Simulation summary

β-Si3N4(0001) bearing 6.0 NH2 groups and 6.0 NH groups per nm², reaction Hf-N-H* + Ti(NMe2)4 → Hf-N-Ti(NMe2)3* + HNMe2 (next cycle's ligand exchange; following N-H* + HfCl4 → N-HfCl3* + HCl and then N-HfCl3* + NH3 → N-HfCl2(NH2)* + HCl and then N-HfCl2(NH2)* + NH3 → N-HfCl(NH2)2* + HCl and then N-HfCl(NH2)2* + NH3 → N-Hf(NH2)3* + HCl; the grafted Hf is bonded to one N and two NH2 of the surface), 1.50 nm² cell by rev-vdW-DF2//r2SCAN+rVV10 (remark: not checked against measurements) → reactant adsorption energy (negative if bound) -0.57 eV, reaction energy ΔE, separated reactants → separated products -0.31 eV, overall reaction energy at the best site found, separated reactants to separated products -0.53 eV, E(adsorbed products) − E(separated reactants), before desorption -0.69 eV, desorption energy of the gaseous product 0.38 eV
bixbyite indium sesquioxide (space group Ia-3), point defect P_O, charge +1, P relaxed off the site, no free-carrier scattering, 1e20 defects/cm³ by r2SCAN + T-matrix and Boltzmann transport (remark: this method missed its lab check on dopants that give free carriers; the defect's scattering is probably a little low) → average phonon-defect scattering rate at 0.5 THz 0.14 ns⁻¹, average phonon-defect scattering rate at 1 THz 2.5 ns⁻¹, average phonon-defect scattering rate at 1.5 THz 17 ns⁻¹, average phonon-defect scattering rate at 2 THz 71 ns⁻¹, average phonon-defect scattering rate at 3 THz 110 ns⁻¹, average phonon-defect scattering rate at 4 THz 95 ns⁻¹
amorphous indium gallium zinc oxide with an atomic ratio of In:Ga:Zn = 1:2:1, O atom (of a hydroxyl; neighbours In at 2.12 Å (which has 6 O), In at 2.31 Å (6 O); H at 0.967 Å; 0.97 Å from the defect) at interstitial H (charge +1; as a hydroxyl; nearest metals In at 2.7 Å, Ga at 2.9 Å, In at 2.9 Å, Ga at 3.2 Å and Ga at 3.3 Å) by r2SCAN ΔSCF (remark: a learned potential made the glass; includes a lasting rearrangement of the glass; without the cell's charged background, about 0.2 eV higher per unit of positive charge) → O 1s XPS binding energy shift vs. the mean over O atoms in the defect-free film 0.88 eV
bare wurtzite ZnO(10-10), ligand transfer O* + BBr3 → O-BBr2* + Br*, which hands Br to a top Zn atom (originally bonded to 3 O), 1.34 nm² cell by r2SCAN+rVV10 (remark: not checked against measurements) → energy change from the separated reactants to the product -3.40 eV
amorphous Ga-Zn oxide (Ga:Zn = 5:1), H atom (neighbours Ga at 1.55 Å (which has 3 O), Zn at 1.93 Å (4 O), Zn at 2.15 Å (4 O); nearest O at 2.33 and 2.37 Å) at an O vacancy holding one H (charge -1; as H on metal; the missing O was bonded to 2 Ga and 2 Zn; nearest metals Ga at 1.4 Å, Ga at 1.7 Å, Ga at 2.1 Å, Ga at 3.0 Å and Ga at 3.6 Å) by LAK on r2SCAN geometries (remark: such values missed their lab check, which had only other elements; a learned potential made the glass; metals trap two of the electrons, and in HSE06 such forms are almost never as stable as charge +1) → electric quadrupole coupling constant C_Q of the ²H nucleus 0.088 MHz, electric-field-gradient (EFG) asymmetry η 0.23
amorphous indium gallium zinc oxide with an atomic ratio of In:Ga:Zn = 1:3:6, O atom (bonded to 2 Ga and 2 Zn; 2.59 Å from the defect) at an O vacancy holding one H (charge -1; as H on metal; the missing O was bonded to 2 Ga and 2 Zn; nearest metals Ga at 1.3 Å, Zn at 1.8 Å, Zn at 2.0 Å, Zn at 3.1 Å and Ga at 3.6 Å) by HSE06 on r2SCAN geometries (remark: such values missed their lab check; a learned potential made the glass; metals trap two of the electrons, and in HSE06 such forms are almost never as stable as charge +1; includes a lasting rearrangement of the glass) → ¹⁷O NMR quadrupolar coupling parameter C_Q 4.28 MHz
Lu-doped wurtzite AlN with Lu on 8.33% of cation sites, stress-free, one quasi-random Al44Lu4N48 cell by LDA (remark: not checked against measurements) → unit-cell dimension a 3.140 Å, lattice parameter c 4.975 Å
amorphous In-Ga oxide (In:Ga = 1:1), Ga atom (neighbours O at 1.81, 1.83 and 1.90 Å; nearest metal Ga at 2.88 Å; 1.77 Å from the defect) with the most spin in its sphere at an O vacancy (charge +1; the missing O was bonded to 1 In and 2 Ga; nearest metals Ga at 1.8 Å, Ga at 1.9 Å, In at 2.3 Å, In at 3.5 Å and Ga at 3.6 Å) by LAK on r2SCAN geometries (remark: a learned potential made the glass; this form is never the stable one in HSE06) → s-like net spin within the atom's PAW radius 0.056 electrons, on-site p spin magnetisation within the PAW radius 0.078 electrons, atomic d spin population ρd within the PAW radius 0.012 electrons
zinc-blende aluminium arsenide, point defect Au_Al by r2SCAN with HSE06 band edges → zero-phonon line for electron capture in charge state 0 1.17 eV, reorganization energy for electron capture by the q = 0 defect 0.20 eV, average vibrational quantum for electron capture by a centre of charge 0 34 meV, lower-bound estimate of the Huang–Rhys parameter S for electron trapping in charge state 0 5.9, classical electron capture barrier for charge state 0 1.18 eV, PL FWHM (300 K, electron capture, initial charge 0) 0.26 eV
Co substituting for Ni at the Σ5 (310)[001] symmetric tilt grain boundary in NiAl with the CsCl structure, one solute atom per 0.78 nm² by RPBE (remark: not checked against measurements) → energy of the solute at its most stable segregation site minus that on a substitutional site in bulk NiAl 0.02 eV
the gas-phase dissociative ionization e⁻ + AlHCl → AlCl⁺ + H + 2 e⁻ by r2SCAN-D4//ωB97X-D3(BJ) (remark: not checked against measurements) → thermodynamic energy threshold E_thr at 0 K 10.72 eV
cubic zinc-blende AlN with Ge substituted on 12.5% of the cation sites and 4.17% of the cation sites left vacant for charge compensation, stress-free, one quasi-random Al40Ge6N48 cell by r2SCAN+rVV10 → CN_eff(Al) 3.9, average first-shell bond length of Al 1.886 Å, CN_eff(Ge) 3.9, average first-shell bond length of Ge 1.864 Å, CN_eff(N) 3.8, average first-shell bond length of N 1.884 Å
α-cristobalite SiO2(101) surface with 4.9 single silanols/nm², etch step (*O)3SnF + HCl(g) → (*O)2SnClF···*OH (HCl adding across the Sn-O back bond; Sn in place of the reacting Si atom), 1.63 nm² cell by r2SCAN+rVV10 → highest occupied level of the slab relative to the vacuum level before reaction -8.28 eV, vacuum-referenced lowest unoccupied eigenvalue of the slab prior to the step -3.32 eV, μ⊥(TS) − μ⊥(initial surface) per cell, positive toward the vacuum 0.07 e Å
SiO2 film on the Si(110) substrate, O atom (bonded to 2 Si at 1.62 to 1.63 Å with an angle of 146°; 5.5 Å into the amorphous SiO2 from the interface) in a stack by PBEsol ΔSCF on HSE06 geometries (remark: atoms' shifts narrowly missed their lab check; one small model of the interface) → O 1s binding energy shift relative to the average inside the amorphous SiO2 0.14 eV, O 1s BE shift due to initial-state effects, relative to the average BE inside the a-SiO2 layer 0.16 eV, final-state contribution to the O 1s core-level shift relative to the mean line inside the amorphous SiO2 -0.02 eV
Ge in place of one Co atom in the top plane of the ferromagnetic Co(0001) surface by RPBE on rescaled rev-vdW-DF2 geometries (remark: the same calculation in rev-vdW-DF2 missed its lab check on pure metals) → incorporation energy of Ge in place of Co with respect to crystalline Ge and ferromagnetic crystalline Co -1.14 eV, segregation energy relative to the equivalent site 4.0 Å below the surface (negative if this site is favored) -0.99 eV
the midpoint of the slip by 1/6[11-2] on (111) in a random fcc Ag0.5Au0.5 alloy, without segregation by RPBE on r2SCAN geometries (remark: not checked against measurements) → generalized stacking fault energy 83.5 mJ/m²
excess Al atom in non-crystalline La2Si2O7, charge +3, mean over cells' lowest sites by r2SCAN (remark: this method missed its lab check; a learned potential made the glass) → shortest Al–X distance (X = any atom) 1.73 Å
Si (space group Fd-3m), under a constant hydrostatic pressure of 8 GPa, in tension along [100], other stresses relaxed, stress and strain counted from the hydrostatic state by r2SCAN (remark: not checked against measurements; in r2SCAN an instability sets in before the peak) → theoretical tensile strength, taken at the first true-stress peak 33.7 GPa, engineering strain at the peak of the tensile stress–strain curve 23.8 %
RhAl (space group Pm-3m), free-standing 0.21 nm thick (110) film, 1 atomic layer by PBEsol on rescaled r2SCAN geometries (remark: not checked against measurements) → formation energy per atom relative to the parent bulk crystal at 0 K 1.774 eV atom⁻¹, energy relative to bulk, normalised to the nominal surface area (T = 0 K) 2.27 J/m2
clean (110) surface of molybdenum, reaction [O]* + Mo(NMe2)4 → NMe2* + [O]Mo(NMe2)3 (Mo(NMe2)4 = tetrakis(dimethylamido)molybdenum) at a full inhibitor layer of acetic acid (bound by AcOH → C2H3O* + O* + ½ H2; 3.9 per nm²), 1.54 nm² cell by rev-vdW-DF2//r2SCAN+rVV10 (remark: not checked against measurements; from a constrained structure, not a true saddle; the true top may be higher) → transition-state energy relative to the separated reactants 0.74 eV
substitutional C at the Ti site 1.3 Å below the Al-terminated Al3Ti(110) surface, C relaxes off the site by rev-vdW-DF2 (remark: this method missed its lab check on pure metals; metastable, as a structure with a displaced host atom lies lower) → ΔE for host + CH4(g) → host with C in place of one Ti + 2 H2(g) + Ti(s) 4.08 eV, segregation energy relative to the equivalent site 4.0 Å below the surface (negative if this site is favored) -0.04 eV
a-HfO2/1L-WSe2 heterostructure, O atom (bonded to 2 Hf at 1.98 to 2.00 Å with an angle of 103°; 0.0 Å from the defect's centre; 1.6 Å into the amorphous HfO2 from the interface) at an O dangling bond (backed by two Hf) (charge -1; 1.6 Å into the amorphous HfO2 from the interface) in a stack by r2SCAN ΔSCF on HSE06+D3(BJ) geometries (remark: atoms' shifts narrowly missed their lab check; one small model of the interface) → O 1s BE shift vs. the same atom without the defect -2.79 eV
interstitial fluorine in amorphous indium gallium oxide (In:Ga = 2:1), at a site where it rests at charge -1 as a fluoride ion, with F bonded to In at 2.25 Å, In at 2.25 Å, In at 2.42 Å, Fermi level at the conduction band minimum, against ½F2 by DD-PBE0 (remark: a learned potential made the glass; not checked against measurements; one site in one model) → energy required to form the defect in charge state -1 -3.38 eV
wurtzite GaN with Zn on 16.7% of the cation sites and Zr on 16.7% of the cation sites, (0001) film at -2% biaxial strain, one quasi-random Ga32Zn8Zr8N48 cell by r2SCAN+rVV10 → average Bader charge of Ga 1.66 e, average Bader charge of Zn 1.10 e, average Bader charge of Zr 2.28 e, average Bader charge of N -1.67 e
RuAl (space group Pm-3m), free-standing 0.95 nm diameter [100] nanowire, 16 atoms per repeat, as Al8Ru8, 300 K, current along the wire, by projection on atomic spheres by r2SCAN (remark: magnetic here, unlike the bulk, perhaps spuriously; functionals differ widely on its moments) → relative contribution of under-coordinated atoms to the ballistic conductance 77.0 %
a free-standing (101) film of 8 cation layers cut from polar orthorhombic (Pca21) ZrO2, polar axis c, with 1 × (OH⁻ added on the positive face and H⁺ added on the negative face) per 37 Å² cell by r2SCAN+rVV10 (remark: not checked against measurements) → layer-averaged bond length for cation layer 7 (layer 1 at the positive polar face) 2.141 Å, layer-averaged bond length for cation layer 8 (layer 1 at the positive polar face) 2.078 Å
alpha-aluminium oxide, (H_i–Hf_Al) defect complex, charge -1, C1 but nearly C3 symmetry, local vibrational mode: the 2nd highest of 3 by r2SCAN → harmonic frequency shift on replacing the defect's hydrogen with deuterium -313.8 cm⁻¹, ν(H)/ν(D) (harmonic, H → D at the defect) 1.349, change in harmonic vibrational frequency on ¹⁸O labelling of one ¹⁶O lying 2.11 Å from the H of the defect -2.2 cm⁻¹
zinc-blende GaAs (space group F-43m), vacancy of Ga, in its lowest form at each charge by HSE06 → charge-state -2 relaxation volume, Fermi level pinned to the valence band edge -13.1 Å³, relaxation volume for q = -2, EF at the CBM -50.6 Å³, strain derivative of the defect formation energy, dE_f/dε, for biaxial tension in the (001) plane, q = -2, EF at the VBM 68 meV/%, lowest slope of formation energy vs. tensile strain among defect orientations, uniaxial stress along [110], charge -2, Fermi level at the valence band maximum 14 meV/%, upper limit over orientations of the formation energy vs. tensile strain slope, uniaxial stress along [110], charge -2, Fermi energy at the valence band edge 52 meV/%
a free-standing (010) film of 6 cation layers cut from polar orthorhombic (Pca21) HfO2, polar axis c, with 2 × (O added as a peroxide) on each face per 26 Å² cell by one-shot HSE06 on r2SCAN+rVV10 orbitals and geometries (remark: not checked against measurements) → surface energy per unit area (mean of both faces, relative to the crystal and free O2 at 0 K) 2.29 J/m2, excess energy over the bulk monoclinic (P21/c) polymorph and free O2 molecules at 0 K 698.0 meV per cation, energy of the parent bulk crystal relative to the bulk monoclinic (P21/c) phase 71.9 meV per cation, peroxide formation energy per added O, referenced to the clean slab and O2 (negative = exothermic) 0.290 eV, IE shift vs. bare film (from bulk Ev, avg. of both faces) 1.05 eV
hafnon (hafnium orthosilicate), point defect N_O, charge +3, spin 1, about C1 symmetry, nucleus: Hf with 8 O at 2.00 to 2.68 Å, 3.66 Å from the atom with the most spin by HSE06 (remark: this charge is never the stable one; a lower, rearranged state exists) → ∫(ρ↑ − ρ↓) dV over the atom's Voronoi cell 0.006 electrons, Nd↑ − Nd↓ in the atom's PAW sphere 0.003 electrons
TiSi2O6 (amorphous), reaction Ti-O + H2O → Ti-OH + H-O of one molecule with one Ti-O bond, at one 2.18 Å bond picked for a low transition state and for a low product, with the attacked Ti bonded to 6 O, and the leaving O to 3 Ti at angles of 92° and 98° to the bond by transition-state theory on r2SCAN+rVV10 (remark: not checked against measurements; a learned potential made the glass; other bonds change too; may be several orders of magnitude too high; the search is unsure in glasses with a metal; no tunnelling or back reaction) → log10 rate coefficient (s⁻¹, molecule already at the bond, 25 °C) 6.1, base-10 logarithm of the per-bond reaction rate in s⁻¹ under equilibrium with the gas phase (p = 1 bar, T = 25 °C) 6.1
rutile magnesium difluoride, point defect W_Mg by r2SCAN → shortest W–F separation, defect charge +1 2.05 Å, Δr(W) from the lattice site, q = +1 0.00 Å, shortest W–F separation, defect charge 0 2.09 Å, Δr(W) from the lattice site, q = 0 0.01 Å, shortest W–F separation, defect charge -2 2.02 Å, Δr(W) from the lattice site, q = -2 0.83 Å